Formula  Space group  Functional  Remark  Result
monoclinic V$_2$FeCo$_3$  C2  PET-OMat-S (machine-learned potential)  -  G$_{Hill}$ 61.71 GPa; aggregate Young's modulus Y (VRH) 165.7 GPa; ν$_{VRH}$ 0.343; polycrystalline longitudinal sound velocity 5.658 km/s; polycrystalline transverse sound velocity 2.769 km/s; θ$_D$ from the mean sound velocity 410.2 K
monoclinic CuBiO$_2$  P2$_1$/m  MACE-MPA-0+D3(BJ) (machine-learned potential)  -  G$_{Hill}$ 20.14 GPa; aggregate Young's modulus Y (VRH) 53.71 GPa; ν$_{VRH}$ 0.333; polycrystalline longitudinal sound velocity 3.196 km/s; polycrystalline transverse sound velocity 1.599 km/s; θ$_D$ from the mean sound velocity 211.7 K
tetragonal La$_2$PdZnAs$_2$O$_2$  P-4m2  MACE-MPA-0 (machine-learned potential)  -  G$_{Hill}$ 32.59 GPa; aggregate Young's modulus Y (VRH) 86.66 GPa; C$_{11}$ 150.2 GPa; C$_{12}$ 69.90 GPa; C$_{13}$ 64.76 GPa; C$_{33}$ 91.68 GPa
tetragonal WFeCo$_6$  P4/mmm  GGA-PBEsol  not the ground state  G$_{Hill}$ 156.8 GPa; aggregate Young's modulus Y (VRH) 396.1 GPa; Γ-point frequency of the computational cell's topmost phonon branch 305.6 1/cm; highest spin magnetic moment among all atomic sites 2.612 Bohr magnetons; ν$_{VRH}$ 0.263; polycrystalline longitudinal sound velocity 6.517 km/s
rhombohedral Mn$_3$Fe$_2$Co$_2$  R3m  MEAM (force field)  -  G$_{Hill}$ 54.14 GPa; aggregate Young's modulus Y (VRH) 146.7 GPa; C$_{11}$ 256.5 GPa; C$_{12}$ 128.6 GPa; C$_{13}$ 118.0 GPa; C$_{33}$ 274.0 GPa
monoclinic Zr$_3$PdSi$_3$  C2/m  PET-OMat-S (machine-learned potential)  -  G$_{Hill}$ 75.01 GPa; aggregate Young's modulus Y (VRH) 192.3 GPa; ν$_{VRH}$ 0.282; polycrystalline longitudinal sound velocity 6.249 km/s; polycrystalline transverse sound velocity 3.444 km/s; θ$_D$ from the mean sound velocity 440.8 K
trigonal Ga$_5$AlSb$_3$As$_3$  P3m1  MACE-MPA-0 (machine-learned potential)  -  G$_{Hill}$ 25.76 GPa; aggregate Young's modulus Y (VRH) 66.34 GPa; C$_{11}$ 91.31 GPa; C$_{12}$ 33.57 GPa; C$_{13}$ 28.49 GPa; C$_{33}$ 104.7 GPa
monoclinic Mg$_2$SnHgSe$_4$  C2/m  PET-OMat-S+D3(BJ) (machine-learned potential)  -  G$_{Hill}$ 30.15 GPa; aggregate Young's modulus Y (VRH) 77.94 GPa; ν$_{VRH}$ 0.292; polycrystalline longitudinal sound velocity 4.050 km/s; polycrystalline transverse sound velocity 2.193 km/s; θ$_D$ from the mean sound velocity 257.6 K
rhombohedral K$_3$RbHgP$_2$  R3m  PET-MAD-S 1.6 (machine-learned potential)  -  G$_{Hill}$ 6.79 GPa; aggregate Young's modulus Y (VRH) 18.06 GPa; C$_{11}$ 28.33 GPa; C$_{12}$ 12.48 GPa; C$_{13}$ 10.39 GPa; C$_{33}$ 37.46 GPa
orthorhombic WMo$_2$Pt  Amm2  PET-MAD-S 1.6 (machine-learned potential)  -  G$_{Hill}$ 89.99 GPa; aggregate Young's modulus Y (VRH) 240.7 GPa; ν$_{VRH}$ 0.338; polycrystalline longitudinal sound velocity 4.909 km/s; polycrystalline transverse sound velocity 2.431 km/s; θ$_D$ from the mean sound velocity 325.4 K
orthorhombic ThTeF$_2$  Pmmn  r²SCAN  -  G$_{Hill}$ 41.63 GPa; aggregate Young's modulus Y (VRH) 109.6 GPa; ν$_{VRH}$ 0.317; polycrystalline longitudinal sound velocity 4.281 km/s; polycrystalline transverse sound velocity 2.217 km/s
monoclinic TiGeSi$_2$O$_8$  Pm  rigid-ion Morse (force field)  -  G$_{Hill}$ 133.9 GPa; aggregate Young's modulus Y (VRH) 346.5 GPa; ν$_{VRH}$ 0.294; polycrystalline longitudinal sound velocity 9.961 km/s; polycrystalline transverse sound velocity 5.380 km/s; θ$_D$ from the mean sound velocity 855.9 K